First-principles data

| Formula | Symmetry | Case | Functional | Remark | Result |
|---|---|---|---|---|---|
| Sn$_2$SiGeSe$_6$ | P2$_1$, No. 4 | - | GW (G₀W₀@r²SCAN) | - | theoretical band gap 1.82 eV |
| GeSi$_6$C$_7$ | I-4m2, No. 119 | using the SnSi$_6$C$_7$ cell parameters | HSE06 | - | theoretical band gap 2.23 eV |
| MgC$_2$ | P4$_2$/mnm, No. 136 | (110) biaxial strain, ε$_∥$ = +1.6%, ε$_⊥$ = 0 | r2SCAN | without LO-TO splitting | highest zone-center phonon 1975 cm-1 |
| Li3SbS4 | P-43m | - | r2SCAN | without LO-TO splitting | highest zone-center phonon 395 cm-1 |